Simulation summary

crystal  symmetry  method  result
PdTiMoS6  Cm  r2SCAN+D3(BJ)  lattice constant a 11.64 Å; unit cell dimension b 3.174 Å; lattice parameter c 9.747 Å
YSc2N3  Immm  DFT (PBE)  lattice constant a 3.284 Å; unit cell dimension b 4.676 Å; lattice parameter c 9.874 Å; D_calc 4.838 g/cc; average distance from each atom to its closest neighbor 2.280 Å; minimum interatomic distance 2.251 Å